DFT results

Task: estimate the GAM result for a neutral He interstitial in InAg5Ca in I-4m2, #119 (28-atom cell).
Answer: density of states within about 0.4 eV of the Fermi energy 0.366 states/eV per atom

Q: What does r2SCAN give for a substitutional Pb impurity at the Sb site (7-fold site) in Ba5Sb4 in P2_1/c, #14 (1 in 16)?
A: The a-axis lattice constant is 10.08 angstrom, the b-axis length is 9.149 angstrom, the lattice parameter c is 9.136 angstrom, the avg. dopant–NN distance (7 neighbors) is 3.591 angstrom and the relative change in mean atomic volume is 0.339 %.

Task: estimate the HSE06 result for NiNbSi2 in P4/nmm, #129.
Answer: density of states within about 0.4 eV of the Fermi energy 0.253 states/eV per atom, spin polarization around the Fermi energy -24.78 % and maximum spin magnetic moment on a single atom 0.546 μB

Task: estimate the HSE06 result for a neutral Al-on-Ge antisite in Sr2Au4Al3Ge in P-4m2 (40-atom cell, from the pure elements) (remark: doubtful: it includes the strain energy of another functional's geometry).
Answer: E_form -0.6 eV

Q: What does PBEsol give for a slab model of the (100) surface of GaInPd2Ca (about 9 Å thick (on the ordered crystal's own axes), with Si for the outermost Ga)?
A: The calculated band gap is 0.0 eV.

Task: estimate the PBEsol result for a substitutional Nb impurity at the Ti site in a sheet of TiS2 (1 in 12).
Answer: workfunction 5.6 eV

Q: What does MS-B86bl give for a neutral Mg vacancy in ordered Mg0.5Zn0.5La in Fm-3m, #225 (32-atom cell)?
A: The density of states within about 0.4 eV of the Fermi energy is 1.010 states/eV per atom.

Q: What does PBEsol give for a substitutional Fe impurity at the Co site (13-fold site) in Co3Ti2Sc in P4/mmm, #123 (1 in 12)?
A: The substitution energy is 0.1 eV.

Q: What does LDA give for a substitutional Bi impurity at the Ge site in PdGeS3 in C2/m, #12 (1 in 6)?
A: The net spin magnetic moment per cell is 0.940 μB and the maximum spin magnetic moment on a single atom is 0.168 μB.

Task: estimate the LDA result for a neutral Zn vacancy (site 4 of 8) in ordered ZnS0.375Se0.375Te0.25 in P3m1, #156 (48-atom cell, from the pure elements) (remark: doubtful: it includes the strain energy of another functional's geometry).
Answer: E_form 2.9 eV

Task: estimate the PBEsol result for a substitutional F impurity at the S site in ullmannite-type IrSbS (1 in 8).
Answer: substitution energy 0.5 eV

Q: What does HSE03+SOC give for AlAg2Ba in P6_3/mmc, #194?
A: The calculated band gap is 0.0 eV.